DFT results

DFT-r2SCAN predicts that AgZnPt2La [No. 22] has a theoretical band-gap energy of 0.00 eV.
DFT (LDA) predicts that Pt2GeSi [No. 31] (constrained to the Ni2GeSi lattice) has a theoretical band-gap energy of 0.00 eV.
HISS gives SrCa5O6 [C2/m] (-0.5% biaxial strain in the (001) plane) a theoretical band-gap energy of 6.04 eV.
DFT-HSE06 predicts that AlGaB2As4 [No. 8] (constrained to the GaAlB2P4 lattice) has a theoretical band-gap energy of 0.93 eV.